Q: What does PET-MAD-S 1.6 (machine-learned potential) give for a neutral In vacancy in MgSc2In (Pmmm) (32-atom cell, from the pure elements)?
A: The formation energy E_f is 2.35 eV.

Q: What does WC give for N_i (q = 0) in Ga8N3P3Sb2 (Pm, #6) (32-atom cell, from the pure elements) (remark: doubtful: it includes the strain energy of another functional's geometry)?
A: The formation energy E_f is 0.82 eV.

Q: What does HSE06 give for Va_F (q = 0) (site 1 of 2) in RbH4VO2F4 (C2/c, #15) (24-atom cell, from the pure elements) (remark: doubtful: it includes the strain energy of another functional's geometry)?
A: The formation energy E_f is 5.24 eV.

Q: What does HSE06 give for Vac_Mg (q = 0) (site 5 of 5) in Mg15Sb (P-6m2, #187) (48-atom cell, Sb-rich) (remark: doubtful: it includes the strain energy of another functional's geometry)?
A: The formation energy E_f is 0.67 eV.

Task: estimate the optB88-vdW result for F_i (q = 0) in HPbOI (C2/m, #12) (32-atom cell, from the pure elements) (remark: doubtful: it includes the strain energy of another functional's geometry).
Answer: formation energy E_f -1.36 eV

Q: What does HSE06 give for Re_Si (q = 0) (6-fold site) in TaReSi (P31m, #157) (27-atom cell, from the pure elements) (remark: doubtful: it includes the strain energy of another functional's geometry)?
A: The formation energy E_f is 2.73 eV.

Task: estimate the TM result for a neutral Nb vacancy (site 1 of 2) in a sheet of SnTiNb2S8 (36-atom cell, from the pure elements) (remark: doubtful: it includes the strain energy of another functional's geometry).
Answer: formation energy E_f 4.00 eV

Q: What does LDA give for Se_Te (q = 0) (next to 3 Ge) in Sn2Ge3Se2Te3 (R3m, #160) (40-atom cell, from the pure elements) (remark: doubtful: it includes the strain energy of another functional's geometry)?
A: The formation energy E_f is -0.09 eV.

Q: What does r2SCAN+SOC give for a neutral Ga-on-Zr antisite (site 1 of 2) in Zr4AuGaN2 (P-6m2) (32-atom cell, from the pure elements) (remark: doubtful: it includes the strain energy of another functional's geometry)?
A: The formation energy E_f is 3.09 eV.

Task: estimate the SCAN+rVV10 result for a neutral Ba vacancy in Ba2AuAg3Sn4 (P-4m2) (30-atom cell, from the pure elements) (remark: doubtful: it includes the strain energy of another functional's geometry).
Answer: formation energy E_f 4.18 eV

Q: What does r²SCAN give for Vac_Cl (q = 0) in CoCNO2H5Cl2 (C2/c, #15) (48-atom cell, from the pure elements) (remark: doubtful: it includes the strain energy of another functional's geometry)?
A: The formation energy E_f is 3.01 eV.

Q: What does HSE06 give for Vac_Sn (q = 0) in SnGe11 (R3, #146) (48-atom cell, Sn-rich) (remark: doubtful: it includes the strain energy of another functional's geometry)?
A: The formation energy E_f is 3.06 eV.

Task: estimate the HSE06 result for Ca_Au (q = 0) in CaAuZn2Ge (I4mm, #107) (25-atom cell, from the pure elements) (remark: doubtful: it includes the strain energy of another functional's geometry).
Answer: formation energy E_f 2.33 eV

Task: estimate the BLYP result for Vac_Rh (q = 0) in Fe4Rh4Ni5 (P-1, #2) (26-atom cell, from the pure elements) (remark: doubtful: it includes the strain energy of another functional's geometry).
Answer: formation energy E_f 0.46 eV

Q: What does PBEsol give for In_Al (q = 0) (site 3 of 5) in InAl5P3As3 (P3m1, #156) (36-atom cell, from the pure elements)?
A: The formation energy E_f is 1.04 eV.

Q: What does SOGGA give for Ge_Ir (q = 0) (site 3 of 3) in Sr2Ir4GeSb3 (P-4m2, #115) (30-atom cell, from the pure elements) (remark: doubtful: it includes the strain energy of another functional's geometry)?
A: The formation energy E_f is 0.58 eV.